DFT results

formula, space group, case, theory, remark, result
clean β-Si₃N₄(101̄0) slab, -, "surface N atom (bonded to 4 Si; 1.9 Å below the adsorbate-free surface's top heavy atom; one of 2 alike) beside reacted InMe3 (split into CH3In (on N) and 2 × CH3 (on Si)), coverage 0.76 per nm²", PBEsol ΔSCF on r²SCAN+rVV10 geometries, "its lab check passed, but had no case like this; other products may be lower", binding energy Eb of the nitrogen 1s level with respect to the vacuum level of the surface without adsorbates (calibrated to one measured line) 403.99 eV; ΔBE(N 1s) vs. the substrate peak 0.33 eV
bare Ta(110), -, "surface Ta atom (bonded to 10 Ta, and to 2 C and Mg of the adsorbate; 0.3 Å above the adsorbate-free surface's top heavy atom; one of 3 alike) beside reacted MgCp2 (split into C10H8Mg (on Ta) and 2 × H (on Ta)), coverage 0.81 per nm²", r²SCAN on r²SCAN+rVV10 geometries, other products may be lower, "Ta Bader charge (ground state) 0.31 e; Bader charge on core-ionised Ta, counting the hole's positive charge -0.40 e; spread of the Ta 4f7/2 initial-state shifts across like atoms (highest minus lowest) 0.40 eV"
AlH2(iPr-amd) adsorbed on Al-terminated NiAl(100), -, "iPr-amd: N,N'-diisopropylacetamidinate", optB88-vdW//rev-vdW-DF2, "the same calculation in rev-vdW-DF2 missed its lab check on binding energies; some starts fell apart, so it may be short-lived", harmonic free energy of adsorption at 10 Pa and 200 °C -1.53 eV; harmonic free energy of adsorption at 10 Pa and 300 °C -1.18 eV; harmonic free energy of adsorption at 10 Pa and 400 °C -0.84 eV
Sb-doped 2H-WSe₂ (P63/mmc) with 1% of Se sites substituted (3.2×10²⁰ cm⁻³), -, "bulk layered crystal, periodic array of neutral dopants, at the undoped r2SCAN+rVV10 lattice, no spin-orbit coupling", LAK on r²SCAN+rVV10 geometries, not checked against measurements, number of free holes per dopant atom 1
bare GaN(10-10), -, "ordered monolayer of the amine C12H27N (R-NH2 → RNH2*, R = dodecyl), 4.06 molecules per nm², 2 per cell", rev-vdW-DF2, "this kind of calculation missed its lab check; protons moved, so the layer isn't quite the equation's product", "SAM thickness (uncoated surface's top atom to molecules' top atom, H atoms excluded) 12.3 Å"
single chlorine atom on a pristine suspended single-layer 1H-MoS₂ membrane, -, -, r²SCAN+rVV10, barely checked against measurements, "binding energy at the most stable site (relative to the free atom, positive if bound) 0.83 eV; E_ads(½ Cl₂) at the deepest site 0.46 eV"
a-InZnO (In:Zn = 5:1), -, "O atom (bonded to 3 In; 3.40 Å from the defect) at an O vacancy with one H 2.8 Å away (charge -1; as H on metal; the missing O was bonded to 2 In and 1 Zn; the metals nearest to the vacant site are In at 1.8 Å, Zn at 1.9 Å, In at 2.5 Å, Zn at 2.7 Å and In at 3.6 Å)", r2SCAN meta-GGA, "not checked against measurements; a learned potential made the glass; it may ionize in a larger cell; metals trap two of the electrons, and in HSE06 such forms are almost never as stable as charge +1; without the cell's charged background, about 0.2 eV higher per unit of positive charge; with the core hole its sign may differ", "initial-state oxygen 1s core-electron binding energy minus its mean value in the film without defects -0.57 eV; ΔEB(O 1s, initial state) with respect to the same site in the defect-free cell -0.08 eV"
gas-phase formation of SiBr₃OC(CH₃)(O) and HBr from SiBr₄ and CH₃C(O)OH by protonolysis, -, -, PBE0-D3(BJ)//ωB97X-D3(BJ), "the same calculation in ωB97M-V missed its lab check on activation energies; part of the path wasn't followed, so the barrier may be higher", "ΔH‡ (298 K, singlet path, vs. separated reactants) 48.2 kJ/mol"
magnesium oxide, -, "Ti_Mg-F_O associate, in its lowest form at each charge", HSE06 hybrid DFT, the pair may not be bound; the supercell may bias an open shell's anisotropy; not checked against measurements, "min. slope of formation energy vs. (001) biaxial tensile strain across orientational variants of the defect, q = +2, EF = VBM -104 meV/%; max. slope of formation energy vs. (001) biaxial tensile strain across orientational variants of the defect, q = +2, EF = VBM -74 meV/%; strain derivative of the defect formation energy for uniaxial stress along [110] (tensile strain positive), charge state +2, EF at the VBM, minimum over defect orientations -50 meV/%; formation energy change per unit tensile strain under [110] uniaxial stress, highest value over orientations, q = +2, EF at the valence band maximum -35 meV/%"
(0001) LaF₃, -, "ligand transfer F* + Al(CH3)3 → CH3* + AlF(CH3)2, which hands CH3 to a top La atom (originally bonded to 9 F; already with 1 CH3 in place of as many F), 1.33 nm² cell", transition-state theory on r²SCAN+rVV10, this method missed its lab check on barriers; a higher saddle may lie on the way; a lower path may exist; the products lie above the transition state, "log10 of the rate of passing over the activation barrier in s⁻¹ per available site, gas reactant at 1 Torr, 250 °C -3.1; log10 of the rate of passing over the activation barrier in s⁻¹ per available site, gas reactant at 1 Torr, 350 °C -2.8; log10 of the surface reaction rate constant in s⁻¹ at 150 °C, from the adsorbed state -6.8; log10 of the surface reaction rate constant in s⁻¹ at 250 °C, from the adsorbed state -3.0; log10 of the surface reaction rate constant in s⁻¹ at 350 °C, from the adsorbed state -0.5"
RhCl₃(ads) on H-precovered Rh(111) with an H areal density of 11.9 × 10^14 cm⁻², -, 1.01 nm² cell, r²SCAN+rVV10//rev-vdW-DF2, the same calculation in rev-vdW-DF2 missed its lab check on clean surfaces; an adsorbed state may be short-lived; it may split as it lands; the slab's lower magnetic state isn't used, ΔE_ads relative to the clean surface (positive = weaker adsorption) 1.26 eV
Mo(110)/wz-Al₀.₆₇Sc₀.₃₃N(0001)/Mo(110) heterostructure under short-circuit conditions, -, "8 cation planes thick, ordered alloy with zigzag chains of the rarer cation, bcc Mo strained to fit the film, abrupt single-domain model, polarized from bottom to top, with one N vacancy in the layer of cation plane 7 from the bottom, one per 83 Å², neutral cell", PBEsol on r²SCAN+rVV10 geometries, not checked against measurements; includes a slide or shear of the stack, "formation energy of a vacancy with respect to N₂ at 0 K, without correction 3.94 eV"
C on Si's site near the interface of nitrided SiO2 on the polar faces of 4H-SiC, -, "0.9 Å into the amorphous SiO2 from interface 2, the C face, (000-1), of 4H-SiC against nitrided SiO2, at a site bonded to 1 C + 3 O", HSE06 hybrid DFT, one site in one model; its depth differs with its charge, "net spin moment, q = +1 1 Bohr magnetons; distance from the C atom to its nearest bonded neighbor, O, in the +1 charge state 1.267 Å; IAO atomic charge of C for the defect in charge state +1 0.81 e; largest atomic Hirshfeld spin population, on C, charge state +1 0.63 Bohr magnetons"
amorphous phase of InGaZnO₄ (270 K/ps quench), -, "interstitial H (charge 0; as H on metal; nearest metals Zn at 1.7 Å, Zn at 1.9 Å, In at 2.7 Å, Ga at 2.9 Å and Ga at 3.1 Å)", HSE06 hybrid DFT, not checked against measurements; a learned potential made the glass; the structure isn't a minimum in HSE06, "E(q) − ½[E(q−1) + E(q+1)], positive when this form is never stable, hydride only at -1 2.54 eV"
Si–N scission by HF(aq) at SiF₂-NH in cyclo-SiF₂NH(SiH₂NH) (Si3N4 cluster model), -, "3 further explicit waters, etchant at 1 mol/L, a second alternative to the lowest path found, associative path", PBE0-D3(BJ)/SMD//B3LYP-D4, this method missed its lab check; ωB97M-V's Si-N barriers are far below those from measured etch rates, Gibbs free energy barrier at 25 °C (largest rise from the reactants or any preceding minimum) 56.7 kJ/mol
RuTi, Pm-3m, "Zn on Ti's site, rich limits set by the pure elements or spontaneous vacancies, ignoring other compounds", PBEsol on r²SCAN geometries, not checked against measurements; may not be converged with the cell's size, "Zn impurity formation energy in the Ru-rich limit, referenced to bulk Zn -0.65 eV; Zn impurity formation energy in the Ti-rich limit, referenced to bulk Zn 0.86 eV"
uncovered (110) surface of GeO₂ with the rutile structure, -, "ordered monolayer of the sulfonic acid C6H6O3S (R-SO3H → RSO3* + H*, R = phenyl, H* on a surface anion), 4.2 molecules per nm², 3 per cell", r²SCAN+rVV10 on rev-vdW-DF2 geometries, "this kind of calculation missed its lab check; sensitive to the slab's thickness; such changes were mostly too negative; not every molecule is bonded to the surface; protons moved, so the layer isn't quite the equation's product", WF shift vs. uncoated substrate (flat-band vacuum-level step) -2.65 eV
the gas-phase abstraction Si(OCH3)4 + Br → Si(OCH2)(OCH3)3 + HBr, -, -, collision-limit rate theory on PBE0-D3(BJ)//ωB97X-D3(BJ), "no saddle was found, and the real rate may be far lower", upper-bound log₁₀[k∞(100 °C)/(cm³ molec⁻¹ s⁻¹)] -12.0; upper-bound log₁₀[k∞(200 °C)/(cm³ molec⁻¹ s⁻¹)] -10.9; upper-bound log₁₀[k∞(300 °C)/(cm³ molec⁻¹ s⁻¹)] -10.3; upper-bound log₁₀[k∞(400 °C)/(cm³ molec⁻¹ s⁻¹)] -9.8
pristine Ru(0001), -, "ordered monolayer of C6H6O (R-OH → RO* + ½ H2, R = phenyl), 3.97 molecules per nm², 2 per cell", optB88-vdW on rev-vdW-DF2 geometries, not checked against measurements; noisy by about 0.05 eV, Φ_bare 5.33 eV
Nb4N3, I4/mmm, interstitial Fe, r2SCAN meta-GGA, -, QTAIM atomic charge q(Fe) -1.16 e; μ(Fe) 0 Bohr magnetons; defect relaxation volume 11.1 Å3; minimum Fe-Nb distance 2.20 Å
a-GaZnO (Ga:Zn = 1:1), -, "O atom (bonded to 2 Ga and 1 Zn; 3.45 Å from the defect) at interstitial H (charge -1; as a hydroxyl; nearest metals Zn at 2.4 Å, Zn at 2.5 Å, Ga at 2.6 Å, Ga at 2.7 Å and Zn at 2.7 Å)", r2SCAN meta-GGA, "not checked against measurements; a learned potential made the glass; metals trap two of the electrons; includes a lasting rearrangement of the glass; without the cell's charged background, about 0.2 eV higher per unit of positive charge; with the core hole its sign may differ", "initial-state oxygen 1s core-electron binding energy minus its mean value in the film without defects -0.38 eV; ΔEB(O 1s, initial state) with respect to the same site in the defect-free cell 0.15 eV"
Si(100)(2×1) with two I atoms per dimer (one on each Si), -, "etch step F2(g) → F (on a further I) + F (on a further I), with none of the surface's bonds parted, and I-I formed (the first reaction of F2 near the Si-Si dimer bond of (*Si)2(*SiI)SiI), 1.18 nm² cell", RPBE//r²SCAN+rVV10, not checked against measurements; includes the strain of a crowded layer, ΔE_rxn from isolated reactants to product -1.23 eV
clean C54-TiSi₂(001), -, "surface Ti atom (bonded to H and 7 Si, and to Si of the adsorbate; 0.1 Å above the adsorbate-free surface's top heavy atom) beside intact adsorbed SiH3Cl, coverage 0.64 per nm²", RPBE ΔSCF on r²SCAN+rVV10 geometries, "its lab check passed, but had no case like this; the thin slab distorts; the surface is metastable, as it has a lower form; at best metastable, as a reacted form is lower", ΔBE(Ti 2p3/2) vs. the substrate peak 0.49 eV
Al(N(CH3)2)3 adsorbed on Al/Ru-terminated RuAl(110), -, -, detailed balance with unit sticking on optB88-vdW//rev-vdW-DF2, the same calculation in rev-vdW-DF2 missed its lab check on binding energies, log10 k_des (s⁻¹) at 200 °C -10.8; log10 k_des (s⁻¹) at 300 °C -5.4; log10 k_des (s⁻¹) at 400 °C -1.6